When SiIN(C(CH3)(NCH(CH3)2))(CH(CH3)2) adsorbed on Ni/Si-terminated NiSi(010) (axes b < a < c) is calculated with rev-vdW-DF2, the Si-I bond length within the adsorbate is 2.65 Å.